Simulation summary

compound	symmetry	method	result
Zr5RuSb2	I4/mcm	PBEsol	theoretical density 7.94 g cm⁻³; formation energy with respect to competing phases 67 meV per atom; total density of states (TDOS) at E_F 1.24 per eV per atom
B2Na2O10Sc2Te	#14	r2SCAN	theoretical density 4.00 g cm⁻³; formation energy with respect to competing phases -7 meV per atom; atomisation energy per atom 5.72 eV/atom
NiAu2GeO4	P2/m	r2SCAN+U	theoretical density 10.26 g cm⁻³; formation energy with respect to competing phases 22 meV per atom
YNiCuSi2	I-4m2	r2SCAN	theoretical density 5.86 g cm⁻³; formation energy with respect to competing phases 6 meV per atom; atomisation energy per atom 5.15 eV/atom; total density of states (TDOS) at E_F 0.36 per eV per atom